We ran DD-PBE0 on HSE06 geometries on Ca on Ga's site next to Sc on Ga's site in wurtzite GaN (P63mc) (charge 0, spin 1/2, about C1 symmetry, nucleus: Ga with 4 N at 1.93 to 1.95 Å, 3.36 Å from the atom with the most spin) and found that its quadrupole coupling eQVzz/h of ⁶⁹Ga is -3.86 MHz and its net spin on the atom (in its Voronoi cell) is -0.002 electrons.